DFT results

With HSE06, we obtain for Ba2SSe3 (P1) a calculated direct band gap of 1.96 eV and a calculated fundamental gap including spin–orbit effects of 1.67 eV.
With r2SCAN, we obtain for GaMg3Y3Zn2 (P-62m) an Y 4d orbital occupancy per atom of 2.4, a DOS-weighted average of E − EF over occupied Y 4d states of -1.44 eV, a Zn 3d orbital occupancy per atom of 9.9, a DOS-weighted average of E − EF over occupied Zn 3d states of -7.07 eV, a Ga 4s orbital occupancy per atom of 1.5 and a DOS-weighted average of E − EF over occupied Ga 4s states of -6.48 eV.
With r2SCAN, we obtain for CuLaS3Sn (Cmcm) a me* of 1.10 m0.
Calculations on Ga2MgRh2 (P4/mbm) with r2SCAN yield a zz component of the Mg electric-field-gradient tensor in its principal axis system of 3.06 ×10²¹ V/m², an EFG asymmetry (Mg) of 0.00, an absolute value of the nuclear quadrupole coupling constant of magnesium of 14.7 MHz, a highest nuclear quadrupole resonance frequency of magnesium of 4.41 MHz, a zz component of the Rh electric-field-gradient tensor in its principal axis system of -4.26 ×10²¹ V/m² and an EFG asymmetry (Rh) of 0.87.